Relaxed structures from a DFT study of these cases:
- tetrakis(dimethylamido)hafnium adsorbed on a full inhibitor layer of butylphosphonic acid (bound by BuPO3H2 → PC4H10O3* + ½ H2; 4.8 per nm²) on bare Pt(111)
- the reaction Hf(NMe2)4 → Hf(NMe2)3* + NMe2* (Hf(NMe2)4 = tetrakis(dimethylamido)hafnium) at a full inhibitor layer of butylphosphonic acid (bound by BuPO3H2 → PC4H10O3* + ½ H2; 4.8 per nm²) on bare Pt(111)
- the reaction Hf(NMe2)4 → C8H23HfN4* + H* (by C-H scission; Hf(NMe2)4 = tetrakis(dimethylamido)hafnium) at a full inhibitor layer of butylphosphonic acid (bound by BuPO3H2 → PC4H10O3* + ½ H2; 4.8 per nm²) on bare Pt(111)
- the reaction [C4H9O3P]H* + Hf(NMe2)4 → [C4H9O3P]Hf(NMe2)3* + HNMe2 (Hf(NMe2)4 = tetrakis(dimethylamido)hafnium) at a full inhibitor layer of butylphosphonic acid (bound by BuPO3H2 → PC4H10O3* + ½ H2; 4.8 per nm²) on bare Pt(111)
- tetrakis(dimethylamido)hafnium adsorbed on a full inhibitor layer of butylphosphonic acid (bound by BuPO3H2 → PC4H10O3* + ½ H2; 4.8 per nm²), less one molecule per cell, on bare Pt(111)
- the reaction Hf(NMe2)4 → C8H23HfN4* + H* (by C-H scission; Hf(NMe2)4 = tetrakis(dimethylamido)hafnium) at a full inhibitor layer of butylphosphonic acid (bound by BuPO3H2 → PC4H10O3* + ½ H2; 4.8 per nm²), less one molecule per cell, on bare Pt(111)
- the reaction Hf(NMe2)4 → Hf(NMe2)3* + NMe2* (Hf(NMe2)4 = tetrakis(dimethylamido)hafnium) at a full inhibitor layer of butylphosphonic acid (bound by BuPO3H2 → PC4H10O3* + ½ H2; 4.8 per nm²), less one molecule per cell, on bare Pt(111)
- the reaction [C4H9O3P]H* + Hf(NMe2)4 → [C4H9O3P]Hf(NMe2)3* + HNMe2 (Hf(NMe2)4 = tetrakis(dimethylamido)hafnium) at a full inhibitor layer of butylphosphonic acid (bound by BuPO3H2 → PC4H10O3* + ½ H2; 4.8 per nm²), less one molecule per cell, on bare Pt(111)

They can include metastable forms and reference structures, such as a clean host or a free molecule. Learned potentials proposed many of the starting structures, and made any amorphous part.

A slab (C36H94HfN4O21P7Pt100), relaxed in r2SCAN+rVV10 with the first 50 atoms held:
263
Lattice="13.878 0 0 -6.939 12.0187 0 0 0 32.5" pbc="T T F"
Pt 0 1.602 6
Pt 2.776 1.602 6
Pt 5.551 1.602 6
Pt 8.327 1.602 6
Pt 11.102 1.602 6
Pt -1.388 4.006 6
Pt 1.388 4.006 6
Pt 4.163 4.006 6
Pt 6.939 4.006 6
Pt 9.715 4.006 6
Pt -2.776 6.41 6
Pt 0 6.41 6
Pt 2.776 6.41 6
Pt 5.551 6.41 6
Pt 8.327 6.41 6
Pt -4.163 8.814 6
Pt -1.388 8.814 6
Pt 1.388 8.814 6
Pt 4.163 8.814 6
Pt 6.939 8.814 6
Pt -5.551 11.217 6
Pt -2.776 11.217 6
Pt 0 11.217 6
Pt 2.776 11.217 6
Pt 5.551 11.217 6
Pt 1.388 0.801 8.266
Pt 4.163 0.801 8.266
Pt 6.939 0.801 8.266
Pt 9.715 0.801 8.266
Pt 12.49 0.801 8.266
Pt 0 3.205 8.266
Pt 2.776 3.205 8.266
Pt 5.551 3.205 8.266
Pt 8.327 3.205 8.266
Pt 11.102 3.205 8.266
Pt -1.388 5.609 8.266
Pt 1.388 5.609 8.266
Pt 4.163 5.609 8.266
Pt 6.939 5.609 8.266
Pt 9.715 5.609 8.266
Pt -2.776 8.012 8.266
Pt 0 8.012 8.266
Pt 2.776 8.012 8.266
Pt 5.551 8.012 8.266
Pt 8.327 8.012 8.266
Pt -4.163 10.416 8.266
Pt -1.388 10.416 8.266
Pt 1.388 10.416 8.266
Pt 4.163 10.416 8.266
Pt 6.939 10.416 8.266
Pt 0.011 0.019 10.527
Pt 8.322 0.021 10.528
Pt -1.374 2.403 10.525
Pt 1.382 2.392 10.522
Pt 4.174 2.412 10.521
Pt 6.96 2.394 10.544
Pt 9.706 2.405 10.521
Pt -2.775 4.826 10.521
Pt 0.004 4.815 10.491
Pt 2.791 4.798 10.521
Pt 5.545 4.794 10.528
Pt 8.321 4.817 10.499
Pt -4.142 7.211 10.543
Pt -1.404 7.215 10.531
Pt 1.384 7.229 10.52
Pt 4.169 7.211 10.493
Pt 6.953 7.233 10.528
Pt -2.768 9.635 10.534
Pt 0.017 9.611 10.537
Pt 2.761 9.613 10.522
Pt 5.573 9.614 10.527
Pt 8.325 9.613 10.525
Pt -4.14 12.008 10.534
Pt -1.396 12.012 10.53
Pt 4.166 12.017 10.488
Pt 2.777 1.614 12.758
Pt 5.561 1.612 12.78
Pt 11.1 1.615 12.754
Pt -1.396 4.021 12.763
Pt 1.378 4.023 12.759
Pt 6.946 4.021 12.786
Pt 9.723 4.015 12.768
Pt 0.008 6.408 12.77
Pt 2.774 6.416 12.757
Pt 5.558 6.418 12.764
Pt 8.319 6.409 12.784
Pt -4.161 8.824 12.776
Pt -1.387 8.816 12.778
Pt 4.16 8.814 12.753
Pt -5.558 11.228 12.77
Pt 0.011 11.225 12.77
Pt 2.787 11.219 12.764
Pt 5.538 11.233 12.765
Pt -0.007 1.615 12.961
Pt 8.328 1.612 12.984
Pt 4.158 4.006 12.952
Pt -2.778 6.416 12.981
Pt 1.388 8.809 12.978
Pt 6.935 8.828 12.968
Pt -2.777 11.228 12.995
C 8.62 1.613 15.027
C 0.043 1.688 15.023
C 4.061 4.003 15.014
C -2.664 6.393 15.045
C 1.508 8.791 15.045
C 6.972 8.93 15.029
H 9.68 1.865 15.141
C -2.664 11.311 15.058
H 3.095 1.087 15.233
H -1.004 3.57 15.232
H -3.771 8.236 15.243
H 5.58 10.589 15.184
H 0.497 10.684 15.17
H 1.054 2.037 15.251
H 4.888 3.368 15.345
H 3.116 3.513 15.273
H 7.626 3.523 15.33
H -2.754 5.343 15.34
H 5.053 5.897 15.307
H 3.295 6 15.307
H -1.648 6.735 15.277
H 2.54 9.083 15.271
H 7.909 9.445 15.269
H -1.672 11.728 15.259
H -0.045 0.649 15.361
H 8.491 0.577 15.355
H 1.363 7.752 15.355
H 7.051 7.893 15.374
H -2.677 10.272 15.403
H 11.89 2.155 15.603
C 4.14 5.377 15.639
H 9.185 6.796 15.644
H 4.887 9.023 15.574
H -0.494 9.321 15.645
C 3.207 0.118 15.744
C -0.979 2.574 15.704
C -3.7 7.253 15.736
C 5.797 9.629 15.681
C 0.523 9.725 15.712
H -4.71 11.643 15.675
C 7.776 2.567 15.852
H 6.777 2.149 16.028
H 9.423 3.376 16.95
H 6.99 0.007 17.119
C 3.572 0.389 17.208
H 4.507 0.962 17.237
C -0.603 2.734 17.179
C 8.497 2.836 17.179
H 0.396 3.175 17.236
C 4.15 5.282 17.163
C -3.35 7.477 17.21
C 6.09 9.9 17.158
C 0.88 10.026 17.171
H 1.921 10.358 17.23
H 6.917 10.618 17.229
H 4.911 7.306 17.279
H -2.356 7.934 17.279
H -4.49 9.319 17.328
H 2.166 2.025 17.371
H 4.429 11.287 17.413
H 3.263 4.747 17.514
H 5.007 4.675 17.471
H -0.54 1.745 17.648
H 8.798 1.882 17.629
H -1.576 4.637 17.557
H 6.44 8.981 17.641
H 7.351 4.597 17.75
H -3.301 6.516 17.732
H -1.081 10.798 17.677
C -0.034 11.117 17.725
H -3.17 11.462 17.725
C 4.217 6.658 17.826
H 3.237 7.147 17.815
H 0.798 9.116 17.777
H 8.521 7.905 17.94
C -4.373 8.386 17.893
C 4.879 10.429 17.928
C 2.478 1.153 17.953
H 11.298 3.237 17.952
C -1.557 3.623 17.97
H 4.113 9.653 18.025
H 1.588 0.535 18.115
C 7.661 3.636 18.171
H 6.749 3.094 18.446
O 4.028 2.871 19.416
P 0.288 11.592 19.424
O 13.187 0.15 19.499
P 3.015 1.793 19.549
O 9.567 5.091 19.527
O 6.287 6.183 19.462
P 4.831 6.559 19.522
P -3.889 8.847 19.56
O -2.515 9.411 19.607
P 5.367 10.97 19.577
O 6.352 0.845 19.716
P -1.051 3.735 19.696
P 8.511 4.024 19.711
O 1.711 11.969 19.664
O 0.416 4.043 19.805
H 1.379 7.814 19.806
H 4.028 4.51 19.905
H 5.414 0.695 19.973
H 12.779 1.53 20.067
H 8.827 1.849 20.097
H 11.024 4.9 20.088
H 9.593 6.71 20.084
O -4.87 9.999 20.055
H -1.095 10.01 20.086
H 3.232 11.482 20.068
O 9.243 2.728 20.215
H 1.208 2.939 20.16
O 3.943 5.447 20.23
O 6.143 9.767 20.232
H 8.053 9.796 20.17
O 3.716 0.539 20.279
H 6.87 5.188 20.341
O 4.516 7.847 20.264
H 5.532 8.922 20.305
O -0.202 10.406 20.323
H -3.764 11.749 20.33
O 1.777 2.086 20.418
O 12.417 2.415 20.41
O -1.882 4.874 20.363
H 1.282 6.14 20.417
O -4.157 7.616 20.484
O 4.08 11.13 20.451
C 1.188 7.191 20.686
O 7.433 4.408 20.753
H 0.17 7.383 21.028
H 2.172 9.585 21.202
H 3.092 7.446 21.326
N 2.156 7.541 21.755
H 4.013 3.59 22.044
H 2.301 3.981 22.087
C 2.053 8.978 22.1
H 1.077 9.19 22.536
H -1.502 6.275 22.637
C 3.168 3.745 22.722
H -1.047 3.841 22.72
H 2.838 9.244 22.805
H 2.945 2.797 23.228
H 0.432 3.269 23.506
Hf 1.979 6.177 23.548
C -0.878 6.364 23.534
H -0.443 7.376 23.534
C -0.372 4.003 23.566
N 0.166 5.349 23.56
N 3.431 4.819 23.67
H 5.51 4.521 23.805
H -1.529 6.301 24.417
H 4.126 7.661 24.403
H -0.94 3.813 24.487
C 4.625 4.593 24.45
H 4.552 3.656 25.019
N 2.146 7.426 25.104
H 4.78 5.405 25.161
C 3.474 8.004 25.22
H 3.446 9.101 25.169
H 0.27 7.417 26.03
C 1.25 7.881 26.143
H 1.121 8.972 26.114
H 3.963 7.722 26.162
H 1.633 7.622 27.139

A slab (C36H94HfN4O21P7Pt100), relaxed in r2SCAN+rVV10 with the first 50 atoms held:
263
Lattice="13.878 0 0 -6.939 12.0187 0 0 0 32.5" pbc="T T F"
Pt 0 1.602 6
Pt 2.776 1.602 6
Pt 5.551 1.602 6
Pt 8.327 1.602 6
Pt 11.102 1.602 6
Pt -1.388 4.006 6
Pt 1.388 4.006 6
Pt 4.163 4.006 6
Pt 6.939 4.006 6
Pt 9.715 4.006 6
Pt -2.776 6.41 6
Pt 0 6.41 6
Pt 2.776 6.41 6
Pt 5.551 6.41 6
Pt 8.327 6.41 6
Pt -4.163 8.814 6
Pt -1.388 8.814 6
Pt 1.388 8.814 6
Pt 4.163 8.814 6
Pt 6.939 8.814 6
Pt -5.551 11.217 6
Pt -2.776 11.217 6
Pt 0 11.217 6
Pt 2.776 11.217 6
Pt 5.551 11.217 6
Pt 1.388 0.801 8.266
Pt 4.163 0.801 8.266
Pt 6.939 0.801 8.266
Pt 9.715 0.801 8.266
Pt 12.49 0.801 8.266
Pt 0 3.205 8.266
Pt 2.776 3.205 8.266
Pt 5.551 3.205 8.266
Pt 8.327 3.205 8.266
Pt 11.102 3.205 8.266
Pt -1.388 5.609 8.266
Pt 1.388 5.609 8.266
Pt 4.163 5.609 8.266
Pt 6.939 5.609 8.266
Pt 9.715 5.609 8.266
Pt -2.776 8.012 8.266
Pt 0 8.012 8.266
Pt 2.776 8.012 8.266
Pt 5.551 8.012 8.266
Pt 8.327 8.012 8.266
Pt -4.163 10.416 8.266
Pt -1.388 10.416 8.266
Pt 1.388 10.416 8.266
Pt 4.163 10.416 8.266
Pt 6.939 10.416 8.266
Pt 0.008 0.021 10.528
Pt 8.323 0.017 10.531
Pt -1.375 2.4 10.525
Pt 1.381 2.391 10.524
Pt 4.172 2.41 10.522
Pt 6.959 2.388 10.543
Pt 9.706 2.401 10.525
Pt -2.775 4.824 10.523
Pt 0.008 4.812 10.49
Pt 2.794 4.794 10.528
Pt 5.546 4.792 10.525
Pt 8.324 4.813 10.496
Pt -4.14 7.206 10.545
Pt -1.402 7.21 10.53
Pt 1.387 7.226 10.523
Pt 4.169 7.208 10.494
Pt 6.952 7.228 10.528
Pt -2.769 9.631 10.529
Pt 0.017 9.607 10.538
Pt 2.76 9.611 10.525
Pt 5.572 9.612 10.527
Pt 8.323 9.61 10.522
Pt -4.141 12.007 10.535
Pt -1.397 12.006 10.529
Pt 4.163 12.014 10.491
Pt 2.774 1.612 12.762
Pt 5.557 1.601 12.774
Pt 11.1 1.609 12.759
Pt -1.396 4.019 12.754
Pt 1.38 4.019 12.766
Pt 6.95 4.016 12.771
Pt 9.725 4.007 12.772
Pt 0.013 6.402 12.77
Pt 2.781 6.413 12.762
Pt 5.554 6.41 12.768
Pt 8.322 6.399 12.779
Pt -4.162 8.816 12.771
Pt -1.386 8.81 12.773
Pt 4.158 8.808 12.751
Pt -5.564 11.223 12.765
Pt 0.008 11.22 12.771
Pt 2.789 11.212 12.773
Pt 5.538 11.23 12.765
Pt -0.003 1.618 12.969
Pt 8.33 1.598 12.989
Pt 4.158 4.001 12.958
Pt -2.771 6.413 12.995
Pt 1.385 8.806 12.989
Pt 6.939 8.818 12.958
Pt -2.784 11.22 12.986
C 8.532 1.604 15.041
C 0.025 1.696 15.026
C 4.233 3.964 15.012
C 6.965 8.851 15.016
C -2.717 11.222 15.044
C -2.628 6.397 15.057
C 1.47 8.738 15.053
H 9.553 1.958 15.223
H 1.04 2.013 15.288
H 4.164 2.91 15.307
H 7.419 3.438 15.276
H 5.242 4.315 15.251
H 3.169 5.818 15.348
H -1.654 6.845 15.29
H 1.373 7.682 15.332
H 7.197 7.826 15.324
H -3.896 8.125 15.298
H 2.481 9.076 15.309
H 7.809 9.493 15.291
H -2.611 10.173 15.344
H 5.399 10.319 15.296
H 0.444 10.607 15.318
H -1.787 11.743 15.299
H 8.479 0.559 15.367
H -0.111 0.66 15.36
H 2.864 0.85 15.358
H 11.868 2.33 15.394
H -0.843 3.648 15.353
H -2.603 5.343 15.353
H 4.862 8.65 15.414
H -0.576 9.203 15.545
H 9.183 6.598 15.612
H -4.814 11.295 15.567
C -0.99 2.611 15.686
H 2.201 4.379 15.65
C 5.688 9.328 15.673
C 0.429 9.593 15.743
H 6.544 2.007 15.795
C 7.538 2.472 15.788
C 3.21 4.799 15.759
C -3.749 7.136 15.756
C -3.892 11.862 15.754
C -0.853 2.522 17.205
C 8.026 2.74 17.213
H 8.983 3.269 17.154
C 3.633 4.861 17.227
C 5.838 9.389 17.192
H 4.637 5.296 17.264
C -3.483 7.332 17.252
C 0.664 9.7 17.254
C -3.616 11.958 17.256
H 4.164 0.628 17.409
H -2.556 7.902 17.386
H -4.867 9 17.351
H 1.709 9.964 17.44
H -0.055 11.736 17.373
H 12.89 1.474 17.5
H 0.164 2.798 17.502
H 11.043 3.369 17.541
H 6.823 4.524 17.499
H 6.569 10.162 17.461
H 4.029 10.559 17.483
H 1.581 1.203 17.564
H 3.71 3.847 17.631
H 6.236 8.436 17.556
H -3.292 10.983 17.633
H 8.229 1.798 17.737
H -3.339 6.363 17.744
H 2.558 6.693 17.692
H 0.489 8.731 17.739
H 3.82 8.823 17.707
H -1.289 10.535 17.72
H 8.318 7.471 17.863
C -4.648 8.079 17.905
C 4.506 9.658 17.886
C -0.232 10.775 17.87
C -1.835 3.406 17.984
C 7.039 3.584 18.02
H -1.511 4.45 17.997
C 2.116 0.401 18.08
C 2.718 5.696 18.123
H 6.081 3.066 18.151
H -5.538 11.607 18.244
H 1.733 5.237 18.253
O 11.086 1.482 19.545
O 3.357 2.351 19.488
P 7.655 3.998 19.649
O 8.924 4.816 19.595
O 4.877 6.446 19.579
P -4.385 8.561 19.608
P 0.041 11.031 19.623
P 2.615 1.067 19.67
P 11.953 2.765 19.657
P 3.457 5.921 19.743
P 4.675 9.901 19.66
H 11.52 0.586 19.767
O -3.183 9.442 19.782
O 6.29 0.401 19.997
H 5.346 7.827 19.979
O 1.48 11.14 19.974
O 5.2 11.243 20.007
H 5.31 0.354 20.142
H 3.373 3.673 20.091
H 10.237 4.158 20.14
H 5.925 5.376 20.065
H 9.271 6.387 20.109
H 7.362 9.07 20.137
O 8.276 9.433 20.071
O 5.662 8.779 20.18
H -1.601 9.634 20.161
H 2.512 10.196 20.187
H -3.469 11.061 20.167
O 3.635 0.018 20.302
H 7.351 1.925 20.322
O -0.577 2.608 20.258
O 3.298 9.509 20.312
O 7.994 2.66 20.396
O -0.667 9.883 20.41
H 0.61 1.681 20.454
O 11.108 3.809 20.529
O 3.409 4.607 20.535
O 6.518 4.666 20.467
H -0.391 6.238 20.471
O 9.587 7.261 20.47
H 2.819 7.868 20.507
O 1.417 1.087 20.646
O 2.575 6.913 20.573
H 1.07 4.381 21.242
C -0.73 6.364 21.513
H -1.766 6.715 21.483
H 10.312 0.556 21.966
H -0.111 7.16 21.951
N -0.623 5.124 22.249
H 12.774 0.344 22.29
C 0.721 4.597 22.257
H 9.508 2.014 22.538
H 8.01 5.633 22.489
H 8.357 3.907 22.638
H 1.435 5.3 22.708
C 10.313 1.309 22.767
H 0.77 3.661 22.822
N 11.583 1.986 22.867
Hf -2.214 4.054 22.885
C 12.681 1.082 23.099
C 8.554 4.884 23.081
N 9.966 5.166 23.123
H -4.102 7.275 23.092
H -0.252 1.625 23.164
H 10.054 0.791 23.704
C -3.65 6.476 23.694
H -2.574 6.671 23.754
H 12.547 0.524 24.04
H 8.112 4.893 24.09
H 9.828 6.55 24.717
H 0.138 5.106 24.846
N -1.668 4.061 24.906
H 10.403 3.086 25.344
C -0.49 4.569 25.555
C 11.324 3.407 25.838
H 0.105 3.759 26.008
H 11.79 2.516 26.288
H -0.751 5.255 26.376
H 11.048 4.079 26.665

A slab (C36H94HfN4O21P7Pt100, net moment 0.6 μB), relaxed in r2SCAN+rVV10 with the first 50 atoms held:
263
Lattice="13.878 0 0 -6.939 12.0187 0 0 0 32.5" pbc="T T F"
Pt 0 1.602 6
Pt 2.776 1.602 6
Pt 5.551 1.602 6
Pt 8.327 1.602 6
Pt 11.102 1.602 6
Pt -1.388 4.006 6
Pt 1.388 4.006 6
Pt 4.163 4.006 6
Pt 6.939 4.006 6
Pt 9.715 4.006 6
Pt -2.776 6.41 6
Pt 0 6.41 6
Pt 2.776 6.41 6
Pt 5.551 6.41 6
Pt 8.327 6.41 6
Pt -4.163 8.814 6
Pt -1.388 8.814 6
Pt 1.388 8.814 6
Pt 4.163 8.814 6
Pt 6.939 8.814 6
Pt -5.551 11.217 6
Pt -2.776 11.217 6
Pt 0 11.217 6
Pt 2.776 11.217 6
Pt 5.551 11.217 6
Pt 1.388 0.801 8.266
Pt 4.163 0.801 8.266
Pt 6.939 0.801 8.266
Pt 9.715 0.801 8.266
Pt 12.49 0.801 8.266
Pt 0 3.205 8.266
Pt 2.776 3.205 8.266
Pt 5.551 3.205 8.266
Pt 8.327 3.205 8.266
Pt 11.102 3.205 8.266
Pt -1.388 5.609 8.266
Pt 1.388 5.609 8.266
Pt 4.163 5.609 8.266
Pt 6.939 5.609 8.266
Pt 9.715 5.609 8.266
Pt -2.776 8.012 8.266
Pt 0 8.012 8.266
Pt 2.776 8.012 8.266
Pt 5.551 8.012 8.266
Pt 8.327 8.012 8.266
Pt -4.163 10.416 8.266
Pt -1.388 10.416 8.266
Pt 1.388 10.416 8.266
Pt 4.163 10.416 8.266
Pt 6.939 10.416 8.266
Pt 0.009 0.021 10.528
Pt 8.323 0.018 10.532
Pt -1.375 2.4 10.526
Pt 1.382 2.391 10.524
Pt 4.173 2.41 10.523
Pt 6.96 2.388 10.544
Pt 9.705 2.401 10.525
Pt -2.775 4.824 10.522
Pt 0.009 4.812 10.49
Pt 2.795 4.794 10.528
Pt 5.546 4.792 10.525
Pt 8.324 4.812 10.496
Pt -4.139 7.206 10.544
Pt -1.402 7.21 10.53
Pt 1.388 7.227 10.522
Pt 4.17 7.209 10.494
Pt 6.953 7.228 10.527
Pt -2.768 9.632 10.529
Pt 0.018 9.608 10.538
Pt 2.76 9.612 10.525
Pt 5.572 9.612 10.527
Pt 8.324 9.61 10.522
Pt -4.141 12.008 10.535
Pt -1.397 12.007 10.529
Pt 4.163 12.014 10.491
Pt 2.776 1.612 12.762
Pt 5.557 1.602 12.776
Pt 11.1 1.609 12.759
Pt -1.395 4.019 12.753
Pt 1.382 4.019 12.766
Pt 6.951 4.016 12.771
Pt 9.726 4.007 12.772
Pt 0.015 6.403 12.769
Pt 2.782 6.413 12.761
Pt 5.555 6.41 12.767
Pt 8.323 6.399 12.779
Pt -4.161 8.817 12.77
Pt -1.385 8.811 12.772
Pt 4.159 8.809 12.751
Pt -5.563 11.223 12.765
Pt 0.009 11.221 12.772
Pt 2.789 11.213 12.774
Pt 5.538 11.23 12.765
Pt -0.002 1.618 12.968
Pt 8.33 1.599 12.994
Pt 4.159 4.002 12.959
Pt -2.769 6.413 12.992
Pt 1.385 8.806 12.989
Pt 6.94 8.818 12.956
Pt -2.783 11.22 12.986
C 8.531 1.609 15.047
C 0.029 1.697 15.026
C 4.233 3.972 15.014
C 6.968 8.85 15.014
C -2.714 11.223 15.044
C -2.624 6.396 15.053
C 1.471 8.739 15.053
H 9.553 1.962 15.228
H 1.043 2.016 15.287
H 4.157 2.92 15.313
H 7.423 3.445 15.286
H -0.845 3.647 15.347
H 5.243 4.319 15.253
H 3.177 5.833 15.336
H -1.648 6.839 15.286
H 1.372 7.684 15.332
H 7.196 7.825 15.322
H -3.884 8.13 15.288
H 2.482 9.076 15.308
H 7.814 9.49 15.289
H -2.612 10.174 15.345
H 5.406 10.324 15.294
H 0.446 10.609 15.314
H -1.782 11.741 15.298
H 8.478 0.564 15.374
H -0.105 0.662 15.361
H 2.871 0.855 15.355
H 11.871 2.325 15.4
H -2.605 5.343 15.351
H 4.863 8.657 15.412
H -0.574 9.206 15.548
H 2.202 4.401 15.645
H 9.187 6.607 15.606
H -4.81 11.302 15.572
C -0.987 2.611 15.686
C -3.742 7.142 15.749
C 5.691 9.332 15.671
C 0.432 9.597 15.743
H 6.544 2.016 15.802
C 7.539 2.478 15.796
C 3.213 4.816 15.754
C -3.886 11.868 15.755
C -0.842 2.531 17.204
C 8.027 2.743 17.222
H 8.984 3.272 17.164
C 3.629 4.888 17.223
C -3.477 7.341 17.245
C 5.843 9.392 17.19
H 4.635 5.317 17.264
H -4.844 9.023 17.338
C 0.671 9.709 17.253
C -3.606 11.97 17.255
H 4.177 0.637 17.402
H -2.546 7.905 17.379
H 1.716 9.974 17.435
H -0.048 11.746 17.367
H 12.908 1.484 17.507
H 0.175 2.814 17.494
H 11.05 3.364 17.55
H 6.822 4.525 17.51
H 6.577 10.162 17.458
H 4.039 10.571 17.481
H 1.603 1.229 17.564
H 3.699 3.875 17.635
H 6.236 8.438 17.554
H -3.285 10.995 17.636
H 8.229 1.8 17.744
H -3.341 6.374 17.741
H 2.577 6.735 17.674
H 0.497 8.742 17.742
H 3.821 8.837 17.706
H -1.282 10.546 17.717
H 8.321 7.501 17.841
C -4.639 8.099 17.891
C 4.512 9.668 17.885
C -0.225 10.786 17.867
C -1.825 3.415 17.983
C 7.04 3.586 18.031
H -1.51 4.462 17.982
C 2.132 0.422 18.08
C 2.713 5.736 18.105
H 6.082 3.067 18.163
H 1.718 5.292 18.216
H -5.53 11.635 18.244
O 3.392 2.36 19.493
O 11.129 1.5 19.575
O 8.928 4.817 19.607
O 4.855 6.439 19.606
P -4.379 8.571 19.596
P 0.051 11.045 19.618
P 2.637 1.084 19.67
P 11.986 2.79 19.661
P 7.655 4.004 19.66
P 3.423 5.939 19.74
P 4.687 9.91 19.657
H 11.563 0.601 19.787
O -3.178 9.45 19.782
O 6.3 0.415 19.993
H 5.34 7.828 19.984
O 1.489 11.156 19.969
O 5.226 11.247 20.001
H 5.32 0.367 20.138
H 3.344 3.689 20.082
H 10.248 4.172 20.137
H 5.911 5.378 20.072
H 9.268 6.392 20.086
H 7.366 9.073 20.126
O 8.28 9.438 20.066
O 5.666 8.778 20.175
H -1.591 9.647 20.157
H 2.524 10.215 20.184
H -3.461 11.071 20.164
O 3.647 0.026 20.303
H 7.357 1.93 20.331
O -0.54 2.664 20.259
O 3.31 9.529 20.315
O 7.993 2.67 20.415
H -0.286 5.888 20.435
O 9.59 7.264 20.449
O -0.658 9.899 20.408
H 0.641 1.719 20.458
O 11.127 3.837 20.528
O 3.323 4.624 20.526
O 6.521 4.68 20.475
H 2.808 7.893 20.501
O 1.439 1.115 20.647
O 2.545 6.943 20.561
H -1.739 6.473 21.267
C -0.701 6.158 21.422
H 1.185 4.198 21.668
H -0.135 7.03 21.778
H 10.304 0.535 21.973
H 12.774 0.342 22.273
N -0.627 5.049 22.346
H 9.485 1.958 22.602
C 0.727 4.598 22.579
H 7.911 5.531 22.573
C 10.309 1.262 22.796
H 8.303 3.821 22.778
N 11.57 1.966 22.889
Hf -2.267 3.995 22.862
H 1.37 5.416 22.936
H 9.631 7.227 23.003
C 12.692 1.076 23.085
H -0.249 1.638 23.115
N 9.906 5.134 23.12
C 8.501 4.82 23.167
H 0.741 3.81 23.337
C -3.712 6.479 23.599
H -2.643 6.713 23.551
H 10.075 0.715 23.723
H 12.601 0.52 24.032
H 8.115 4.868 24.197
H 9.851 6.591 24.647
H -0.48 5.737 24.833
N -1.788 4.114 24.936
H 10.839 2.501 25.404
C -0.975 5.114 25.576
C 11.457 3.249 25.9
H -0.212 4.651 26.221
H -1.581 5.761 26.23
H 12.207 2.723 26.511
H 10.828 3.821 26.599
